First-principles data

At the HSE06@PBE level, the N₂SiZn (11-20) surface (space group R3m, #160) (6.1 Å slab) shows an ionization energy of 6.65 eV.
According to vdW-DF, the NaCl-type SrTe (110) surface (11.7 Å slab) has an ionization energy of 3.74 eV.
At the DFT-PBEsol level, the 2H-SZn (11-20) surface (3.8 Å slab) shows an ionization energy of 6.44 eV. Experimentally, SZn (phase not stated) has an ionisation energy of 7.5 eV.
According to r2SCAN+rVV10, the GeSi₂ (11-20) surface (space group P3m1, #156) (film thickness: 5.8 Å, termination: H) has an ionization energy of 4.88 eV.